DFT results

Ti3InN2 [P63/mmc, hexagonal], Ti_i^{0}, 48-atom cell; HSE12; density of states within about 0.4 eV of the Fermi level: 0.357 states/eV per atom
YRh3Sn2 [P6mm]; DFT-HSE06; density of states within about 0.4 eV of the Fermi level: 0.237 states/eV per atom
Zr2CuP [Amm2], Pd substituting for Cu, 1 in 7; DFT-r2SCAN; density of states within about 0.4 eV of the Fermi level: 0.592 states/eV per atom
Sc2ZrS3 [P63/mmc, hexagonal], V_Zr^{0}, 36-atom cell; optPBE-vdW; density of states within about 0.4 eV of the Fermi level: 0.517 states/eV per atom
Zr5GaSn3 [P63/mcm], Ti substituting for Zr (8-fold site), 1 in 20; DFT-PBEsol; density of states within about 0.4 eV of the Fermi level: 0.635 states/eV per atom
ZrPt6Al [P4/mmm, tetragonal], Zr_Pt^{0} (next to 4 Al and 8 Pt), 32-atom cell; DFT-HSE06; density of states within about 0.4 eV of the Fermi level: 0.235 states/eV per atom
YSi3 [I4/mmm, tetragonal], Sn_Si (site 2 of 2), 1 in 24; DFT-r2SCAN; density of states within about 0.4 eV of the Fermi level: 0.345 states/eV per atom
BaPtPd2 [C2/m, monoclinic]; DFT-HSE06; density of states within about 0.4 eV of the Fermi level: 0.405 states/eV per atom
Zr5In2Sn [I4/mcm, tetragonal], Ge_In, 1 in 8; SG4; density of states within about 0.4 eV of the Fermi level: 1.097 states/eV per atom
LaAu2Zn2 [I4/mmm], neutral La vacancy, 25-atom cell; DFT-r2SCAN; density of states within about 0.4 eV of the Fermi level: 0.520 states/eV per atom
NbW3Se7Te [P3m1, trigonal], S_Se (site 4 of 7), 1 in 21; GFN1-xTB (tight binding); density of states within about 0.4 eV of the Fermi level: 0.366 states/eV per atom
ZrS [P4/nmm, tetragonal]; DFT-PBEsol; density of states within about 0.4 eV of the Fermi level: 0.592 states/eV per atom